Calculated properties

crystal & space group & method & wavenumber of the lowest-lying optical phonon at the Brillouin zone centre (negative if imaginary) [cm-1] \\
\hline
CuGa$_{2}$PSe$_{2}$ & I-4m2, tetragonal & DFT (LDA) & 61.91 \\